Simulation summary

formula & space group & system & method & remark & ⁹¹Zr anisotropic hyperfine coupling constant b (A∥ = a + 2b) [MHz] \\
\hline
monoclinic ZrO2 & P21/c & Al on Zr's site next to Sc on Zr's site, charge -1, spin 1/2, about C1 symmetry, nucleus: Zr with 7 O at 2.05 to 2.31 Å, 2.31 Å from the atom with the most spin & HSE06 & this charge is never the stable one; the isotropic part lacks core polarization & 0.59 \\
HfZrO$_{4}$ & Pc, monoclinic & F substituting for O paired with W substituting for Hf, polar orthorhombic phase, Hf and Zr in alternate (001) planes, charge -1, spin 1, on the O site with 2 Hf and 1 Zr at a mean 2.11 Å, about C1 symmetry, nucleus: Zr with 7 O at 2.04 to 2.28 Å, 3.39 Å from the atom with the most spin & HSE06 & hardly checked against measurements for such a metal; the isotropic part lacks core polarization & 0.49 \\
quartz (SiO$_{2}$) & P3$_{2}$21, trigonal & S substituting for O paired with Zr substituting for Si, charge +3, spin 1/2, about C1 symmetry, nucleus: Zr with 6 O at 1.88 to 2.63 Å, part of the defect, 3.82 Å from the atom with the most spin & PBEsol on HSE06 geometries & the isotropic part lacks core polarization & -0.35 \\
alpha-Al2O3 & R-3c & N on O's site next to Zr on Al's site, charge +1, spin 1/2, about C1 symmetry, nucleus: Zr with 5 O at 1.97 to 2.17 Å and 1 N at 2.18 Å, part of the defect, 2.18 Å from the atom with the most spin & DD-PBE0 on HSE06 geometries & the isotropic part lacks core polarization & -11.2 \\